Calculated properties

formula	system	theory	remark	binding energy (positive if bound) relative to 2 separate atoms of interstitial F 5.4 Å into the amorphous SiO2 (Fermi level at the VBM of 4H-SiC) [eV]	binding energy (positive if bound) relative to 2 separate atoms of interstitial F 5.4 Å into the amorphous SiO2 (Fermi level at mid-gap of 4H-SiC) [eV]	binding energy (positive if bound) relative to 2 separate atoms of interstitial F 5.4 Å into the amorphous SiO2 (Fermi level at the CBM of 4H-SiC) [eV]
an O vacancy with added 2 F near the interface of SiO2 on 4H-SiC(11-20)	0.6 Å into the amorphous SiO2 from interface 1	HSE06	one site in one model; not checked against measurements	7.24	4.24	1.10